First-principles data

We ran r2SCAN on intermetallic Hf₃Zr₃CrBi₂ (No. 189) and found that its mean combined spin moment of each Cr atom and the polarization it induces is 2.6 μ_B.
When intermetallic YNi₄Rh (No. 65) is calculated with r2SCAN, the mean combined spin moment of each Rh atom and the polarization it induces is 0.28 μ_B.
We ran r2SCAN on the cobalt nickel silicide CoNiSi (No. 62) and found that its mean combined spin moment of each Co atom and the polarization it induces is 0.64 μ_B.
We ran r2SCAN on Ca₂AgTeO₆ (No. 1) and found that its mean combined spin moment of each Ag atom and the polarization it induces is 1 μ_B.
We ran r2SCAN+U on Cu2OF2 (Ibam) and found that its mean combined spin moment of each Cu atom and the polarization it induces is 1 μ_B.
When 6H-LiBa₃Ir₂O₉ is calculated with r2SCAN, the mean combined spin moment of each Ir atom and the polarization it induces is 2.11 μ_B.
When BaLaCuCoO5 (P4mm) is calculated with r2SCAN, the mean combined spin moment of each Cu atom and the polarization it induces is 0.65 μ_B and the mean combined spin moment of each Co atom and the polarization it induces is 3.58 μ_B.
When the barium iron scandium oxide Ba₂FeScO₅ (No. 36) is calculated with r2SCAN, the mean combined spin moment of each Fe atom and the polarization it induces is 4.83 μ_B.
We ran r2SCAN+U+rVV10 on Fr₂VCl₅F (No. 107) and found that its mean combined spin moment of each V atom and the polarization it induces is 1 μ_B.
We ran r2SCAN+U on the rubidium sodium tungsten fluoride Rb₂NaWF₆ (No. 225) and found that its mean combined spin moment of each W atom and the polarization it induces is 3 μ_B.
When CrSn(SO₄)₂ (No. 12) is calculated with r2SCAN+U, the mean combined spin moment of each Cr atom and the polarization it induces is 4 μ_B.
When quadruple perovskite YCu₃Fe₄O₁₂ (No. 204) is calculated with r2SCAN, the mean combined spin moment of each Fe atom and the polarization it induces is 4.64 μ_B.
When the barium silver tantalum oxide Ba₃AgTa₂O₉ (No. 12) is calculated with r2SCAN, the mean combined spin moment of each Ag atom and the polarization it induces is 1 μ_B.
When NbP₂Se₆ (No. 1) is calculated with r2SCAN, the mean combined spin moment of each Nb atom and the polarization it induces is 1 μ_B.
When the titanium vanadium germanide Ti₂VGe (No. 123) is calculated with r2SCAN (remark: With all its spins parallel, the crystal lies 15 meV per spin above this order in r2SCAN, which is far less than in the model. So its spins don't follow the model, and none of these values can be relied on), the mean combined spin moment of each V atom and the polarization it induces is 1.07 μ_B.
We ran r2SCAN on intermetallic NbCo₄Ga (No. 216) and found that its mean combined spin moment of each Co atom and the polarization it induces is 1.5 μ_B.
We ran r2SCAN on VCr3Rh4 (I4/mmm) and found that its mean combined spin moment of each V atom and the polarization it induces is 0.67 μ_B.
We ran r2SCAN on RbKCoO3 (P21/m) and found that its mean combined spin moment of each Co atom and the polarization it induces is 2.9 μ_B.
When NaMnF3 (Pnma) is calculated with r2SCAN+U, the mean combined spin moment of each Mn atom and the polarization it induces is 5 μ_B.
When the lanthanum nickel iron sulfide La₃NiFeS₇ (No. 173) is calculated with r2SCAN, the mean combined spin moment of each Ni atom and the polarization it induces is 1.88 μ_B and the mean combined spin moment of each Fe atom and the polarization it induces is 4.9 μ_B.
We ran r2SCAN+rVV10 on C₈H₁₀FeO₄ (No. 2) and found that its mean combined spin moment of each Fe atom and the polarization it induces is 4 μ_B.
We ran r2SCAN on stannite-type Cu₂CoGeS₄ and found that its mean combined spin moment of each Co atom and the polarization it induces is 2.92 μ_B.
When RbGdHgS3 (Cmcm) is calculated with r2SCAN+rVV10, the mean combined spin moment of each Gd atom and the polarization it induces is 7 μ_B.
We ran r2SCAN on Ag2Cr3SbS8 (R-3m) and found that its mean combined spin moment of each Cr atom and the polarization it induces is 2.9 μ_B.
We ran r2SCAN+U+rVV10 on TlMnICl2 (P21/m) and found that its mean combined spin moment of each Mn atom and the polarization it induces is 5 μ_B.
We ran r2SCAN on the silver manganese chloride AgMn₂Cl₆ (No. 162) and found that its mean combined spin moment of each Mn atom and the polarization it induces is 4.49 μ_B.
When Rb₂Fe(SO₄)₂·6H₂O (No. 14) is calculated with r2SCAN+U, the mean combined spin moment of each Fe atom and the polarization it induces is 4 μ_B.
When Na2MnZr2Se6 (C2/m) is calculated with r2SCAN+rVV10, the mean combined spin moment of each Mn atom and the polarization it induces is 5 μ_B.
When PrFe2Ge2 (I4/mmm) is calculated with r2SCAN, the mean combined spin moment of each Fe atom and the polarization it induces is 2.68 μ_B.
When LiCrP₂Se₆ (No. 5) is calculated with r2SCAN+rVV10, the mean combined spin moment of each Cr atom and the polarization it induces is 3 μ_B.
We ran r2SCAN+U on the europium zinc germanide EuZnGe (No. 194) and found that its mean combined spin moment of each Eu atom and the polarization it induces is 7.02 μ_B.
We ran r2SCAN on BiRuSbO₆ (No. 163) and found that its mean combined spin moment of each Ru atom and the polarization it induces is 2 μ_B.